[r2SCAN with HSE06 band edges] LiBa2ReN4 in No. 11, C(N) center, Wyckoff site 2e at 0.38, 0.25, 0.63, growth conditions giving the lowest defect formation energy: formation energy with Fermi level in mid gap = 1.67 eV